First-principles data

We ran r2SCAN+rVV10 on the etch step H2O2(g) → H2O (near the surface, with no covalent bond to it) + O (on a further Si and a further Si), with the surface's Si-Si parted (the first reaction of H2O2 near the Si-Ge back bond of (*Ge)2(*GeH)SiH; Ge in place of three of the site's Si neighbours) on H-terminated Si(100)-(2×1), one H per dimer atom (1.18 nm² cell) (remark: not checked against measurements) and found that its E_ads of the reactant prior to reaction (more negative = stronger binding) is -0.30 eV and its energy of the product relative to the separated reactants is -4.93 eV.

When the reaction Ge-H* + HfCl4 → Ge-HfCl3* + HCl (ligand exchange on a hydrogen-ended surface) on Ge(100)-(2×1):H, one H per surface dimer atom (1.28 nm² cell) is calculated with RPBE//r2SCAN+rVV10 (remark: not checked against measurements), the adsorption energy before reaction, E(adsorbed) − E(separated) is 0.52 eV, the reaction energy from separated reactants to separated products is 1.51 eV, the reaction energy to the adsorbed product state, referenced to the separated reactants, before desorption is 1.68 eV and the E_des of the gaseous product is -0.17 eV.

When the etch step (*O)3Si(OCH3) + H2O(g) → (*O)2Si(OCH3)(OH) + *OH (H2O breaking the Si-O back bond) on α-cristobalite SiO2(101) with 4.9 single silanols per nm² (1.63 nm² cell) is calculated with rev-vdW-DF2//r2SCAN+rVV10 (remark: not checked against measurements), the E_ads = E(surface + reactant) − E(surface) − E(reactant) is -0.67 eV, the energy change on forming the product from the separated reactants is 0.68 eV and the ΔE_rxn (separated reactants → product, best site found) is -0.09 eV.

We ran RPBE//r2SCAN+rVV10 on the reaction Ga(CH3)3(g) → Ga(CH3)2* + CH3* (dissociative adsorption; Ga(CH3)2 goes to the Ge atom and CH3 to the Si atom) at neighbouring atoms of two dimers in one row (bare Si and bare Ge) on 2×1-reconstructed Si(001), otherwise H-terminated (2.36 nm² cell) (remark: not checked against measurements) and found that its adsorption energy before reaction, E(adsorbed) − E(separated) is -0.03 eV and its E(product) − E(separated reactants) is -2.05 eV.